HSE06 run on TiO2 (Pnma), (010) face, 9.2 Å thick layer finished: IP = 8.38 eV; vs observed: TiO2 (phase not stated): ionisation energy 7.3 eV
PBE run on PbSnS2 (R-3m), (10-10) face, 3.6 Å thick layer finished: IP = 4.33 eV
RPBE run on InP, (110) film, about 8 Å thick finished: IP = 5.18 eV
PBEsol run on β-Ge3N4, (0001) face, 4.6 Å thick layer finished: IP = 6.14 eV
WC run on zinc-blende CdS, (110) face, 6.2 Å thick layer finished: IP = 5.92 eV; vs observed: CdS (phase not stated): ionisation energy 6.7 eV (single crystal, (110) face, 1x1 surface)
HSE06 run on InSb, (110) thin film, around 9 angstroms thick, outermost antimony swapped out for nitrogen finished: IP = 5.14 eV
PBE0@PBE run on GaAlN2 (Cm), (010) face, 7.9 Å thick layer finished: IP = 6.98 eV
HSE06@PBE run on Al5GaN6 (P31m), (10-10) face, 14.1 Å thick layer finished: IP = 6.77 eV